Simulation summary

ωB97X-D3(BJ) predicts that gaseous W(O)Et4 (name: tetraethyloxotungsten) has a largest ∠C–W–O of 126 °.